Simulation summary

ordered MnS$_{0.5}$Se$_{0.5}$ (P-6m2, #187) / LDA (remark: doubtful) / near-Fermi-level density of states (DOS, window half-width ≈ 0.2 eV): 0.358 states/eV per atom
NiCoVSi$_{6}$ (I4mm, #107), +3% biaxial strain in the (001) plane / PBEsol / near-Fermi-level density of states (DOS, window half-width ≈ 0.2 eV): 0.380 states/eV per atom
1T-NbSe$_{2}$ (P-3m1, #164), -0.5% biaxial strain in the (0001) plane / GFN1-xTB (tight binding) / near-Fermi-level density of states (DOS, window half-width ≈ 0.2 eV): 1.193 states/eV per atom / Fermi velocity averaged over the Fermi surface: 2.123 10⁵ m/s / elastic strain energy: 0.138 meV per atom / mean in-plane normal stress in the tension-positive convention: -0.482 GPa
Nb$_{3}$TaAs$_{2}$P$_{2}$ (Cm, #8), -1% biaxial strain in the (001) plane / revPBE / near-Fermi-level density of states (DOS, window half-width ≈ 0.2 eV): 0.169 states/eV per atom